Simulation summary

When the reaction Pt(PF3)* → Pt* + PF3* on Si-terminated PtSi(011) (axes b < a < c) is calculated with rev-vdW-DF2 (remark: this method missed its lab check), the activation energy (E$_{a}$) relative to the adsorbed reactant state is 1.55 eV. We ran optB88-vdW//rev-vdW-DF2 on the elementary step CH$_{3}$CH$_{2}$CH$_{2}$CH$_{2}$* + * → CH$_{3}$CH$_{2}$CHCH$_{2}$* + H* on Ir(111) (remark: the same calculation in rev-vdW-DF2 missed its lab check) and found that its activation energy (E$_{a}$) relative to the adsorbed reactant state is 0.52 eV. When the reaction Rh(acac)(CO)2* → Rh(CO)2* + acac* on Rh(111) precovered with 3.8 NH per nm² (1.57 nm² cell, acac: acetylacetonate) is calculated with r2SCAN+rVV10//rev-vdW-DF2 (remark: the same calculation in rev-vdW-DF2 missed its lab check on clean surfaces' barriers; the slab's lower magnetic state isn't used), the activation energy (E$_{a}$) relative to the adsorbed reactant state is 1.01 eV, the E$_{TS}$ − E(gas-phase reactant) is -2.45 eV and the ΔΔE_TS (covered − clean, each vs. gas phase) is 0.54 eV. We ran r2SCAN+rVV10//rev-vdW-DF2 on the elementary step AlHI$_{2}$* + * → AlHI* + I* on Mo(110) (remark: the same calculation in rev-vdW-DF2 missed its lab check; a bond is so stretched that an adsorbate may be little more than its pieces) and found that its activation energy (E$_{a}$) relative to the adsorbed reactant state is 0.22 eV. When the breakup of surface-bound CH$_{3}$O into an adsorbed CH$_{3}$ fragment and one oxygen adatom on the scandium/silicon-terminated (010) face of ScSi (c the shortest axis, b the longest) is calculated with RPBE//rev-vdW-DF2, the activation energy (E$_{a}$) relative to the adsorbed reactant state is 1.65 eV. We ran RPBE//rev-vdW-DF2 on the reaction chain-C6* → 2 CCC* on Si-terminated TaSi2(10-12) (chain-C6: a chain of bare carbon atoms) (remark: the surface itself rearranges; a much lower path may exist) and found that its activation energy (E$_{a}$) relative to the adsorbed reactant state is 1.52 eV. When the reaction Al(CH3CH(CH2)CH3)(CH2CHCH2)* → Al(CH3CH(CH2)CH3)* + CH2CHCH2* on Al/Ir-terminated IrAl(110) is calculated with r2SCAN+rVV10//rev-vdW-DF2 (remark: the same calculation in rev-vdW-DF2 missed its lab check), the activation energy (E$_{a}$) relative to the adsorbed reactant state is 0.25 eV. When the reaction CH3O* → CH3* + O* on Ru(0001) is calculated with optB88-vdW//rev-vdW-DF2 (remark: the same calculation in rev-vdW-DF2 missed its lab check), the activation energy (E$_{a}$) relative to the adsorbed reactant state is 1.27 eV. We ran RPBE//rev-vdW-DF2 on the reaction Al(CH3CH(CH2)CH3)2(Cp)* → Al(CH3CH(CH2)CH3)(Cp)* + CH3CH(CH2)CH3* on Al-terminated Al3Ti(110) (remark: the path may rise further; only an estimate, as no saddle converged; the reactant is unbound in this method, so this means little) and found that its activation energy (E$_{a}$) relative to the adsorbed reactant state is 1.03 eV. When the reaction SiH3I* → SiH3* + I* on Si-terminated C54-TiSi2(111) is calculated with rev-vdW-DF2 (remark: this method missed its lab check; a pose with a barely broken bond is lower; it probably has a faster way to split), the activation energy (E$_{a}$) relative to the adsorbed reactant state is 0.25 eV. We ran r2SCAN+rVV10//rev-vdW-DF2 on scission of chemisorbed SiF$_{4}$ into adsorbed SiF$_{3}$ and adsorbed F on CsCl-type RuSi(110) with Ru/Si termination (remark: the same calculation in rev-vdW-DF2 missed its lab check; DFT didn't follow the whole path) and found that its activation energy (E$_{a}$) relative to the adsorbed reactant state is 0.93 eV and its E$_{TS}$ − E(gas-phase reactant) is 0.66 eV. We ran RPBE//rev-vdW-DF2 on the reaction Ti(N(CH3)2)2(NH)* → Ti(HN(CH3)2)(N(CH3)2)N* on N/Ti-terminated TiN(100) and found that its activation energy (E$_{a}$) relative to the adsorbed reactant state is 1.50 eV. When the reaction SiClN(C(CH3)(NCH3))(CH3)* → Me-amd* + SiCl* on Co/Si-terminated CoSi(100) (Me-amd: N,N'-dimethylacetamidinate) is calculated with r2SCAN+rVV10//rev-vdW-DF2 (remark: the same calculation in rev-vdW-DF2 missed its lab check; the slab's lower magnetic state isn't used), the activation energy (E$_{a}$) relative to the adsorbed reactant state is 0.04 eV. When the loss of one F atom from adsorbed AlHF to the Al/Rh-terminated RhAl(110) surface, leaving AlH* and F* is calculated with optB88-vdW//rev-vdW-DF2 (remark: the same calculation in rev-vdW-DF2 missed its lab check; a bond is so stretched that an adsorbate may be little more than its pieces), the activation energy (E$_{a}$) relative to the adsorbed reactant state is 1.27 eV. When the reaction AlH(N(CH3)2)2* → Al(N(CH3)2)2* + H* on Al-terminated θ-CuAl2(001) is calculated with optB88-vdW//rev-vdW-DF2 (remark: the same calculation in rev-vdW-DF2 missed its lab check), the activation energy (E$_{a}$) relative to the adsorbed reactant state is 0.81 eV and the E$_{TS}$ − E(gas-phase reactant) is -1.93 eV. We ran rev-vdW-DF2 on the NiSi(111) surface reaction SiClN(C(CH$_{3}$)(NCH(CH$_{3}$)$_{2}$))(CH(CH$_{3}$)$_{2}$) → iPr-amd + SiCl (Ni/Si termination, all species adsorbed) (iPr-amd: N,N'-diisopropylacetamidinate) (remark: this method missed its lab check; the surface itself rearranges) and found that its activation energy (E$_{a}$) relative to the adsorbed reactant state is 0.89 eV. When Al(N(CH$_{3}$)$_{2}$)(CH$_{3}$)* → Al(CH$_{3}$)* + N(CH$_{3}$)$_{2}$* on the Al-terminated Al$_{3}$Ta(110) surface is calculated with rev-vdW-DF2 (remark: this method missed its lab check), the activation energy (E$_{a}$) relative to the adsorbed reactant state is 0.95 eV. We ran r2SCAN+rVV10//rev-vdW-DF2 on the elementary step C$_{2}$H$_{5}$* + * → C$_{2}$H$_{4}$* + H* on Co(0001) (remark: the same calculation in rev-vdW-DF2 missed its lab check) and found that its activation energy (E$_{a}$) relative to the adsorbed reactant state is 0.26 eV. We ran r2SCAN+rVV10//rev-vdW-DF2 on the reaction Ir(CH3C(O)CHC(CH2)O)* → Ir* + CH3C(O)CHC(CH2)O* on Si-terminated IrSi(011) (axes b < a < c) (remark: the same calculation in rev-vdW-DF2 missed its lab check; the surface itself rearranges; the barrier may be too low, as DFT didn't follow the whole path; DFT didn't follow the whole path) and found that its activation energy (E$_{a}$) relative to the adsorbed reactant state is 1.36 eV. We ran RPBE//rev-vdW-DF2 on the reaction C2H4* → 2 CH2* on Mo/N-terminated β-Mo2N(001) and found that its activation energy (E$_{a}$) relative to the adsorbed reactant state is 1.39 eV and its E$_{TS}$ − E(gas-phase reactant) is 0.89 eV. We ran rev-vdW-DF2 on H atom transfer from adsorbed CHOH to the Si-terminated (112) surface of tetragonal MoSi$_{2}$, leaving COH* (remark: this method missed its lab check; the surface itself rearranges) and found that its activation energy (E$_{a}$) relative to the adsorbed reactant state is 1.10 eV. When the surface reaction CH$_{2}$CC_ads → CH$_{2}$_ads + C2_ads over Cu(111) is calculated with r2SCAN+rVV10//rev-vdW-DF2 (remark: the same calculation in rev-vdW-DF2 missed its lab check), the activation energy (E$_{a}$) relative to the adsorbed reactant state is 1.99 eV. We ran RPBE//rev-vdW-DF2 on the reaction Ta(NH2)Br2* → Ta(HBr)(NH)Br* on N-terminated ε-TaN(10-11) (remark: only an estimate, as no saddle converged) and found that its activation energy (E$_{a}$) relative to the adsorbed reactant state is 1.56 eV. We ran r2SCAN+rVV10//rev-vdW-DF2 on the reaction Ru(chd)* → Ru* + chd* on Al-terminated RuAl(100) (chd: 1,3-cyclohexadiene) (remark: the same calculation in rev-vdW-DF2 missed its lab check; only an estimate, as no saddle converged) and found that its activation energy (E$_{a}$) relative to the adsorbed reactant state is 1.98 eV.